First-principles data

According to DFT-r2SCAN, a free-standing 0.61 nm thick (111) film of CoSi2 (Fm-3m) (6 atomic layers, both faces Si-terminated and cut 0.77 Å above the next Co layer, with 8.2 Cl atoms/nm² adsorbed in an ordered layer on the top face) (remark: not checked against measurements) has a [E(slab + n Cl) − E(slab) − (n/2) E(Cl2)]/n without ZPE of -1.94 eV.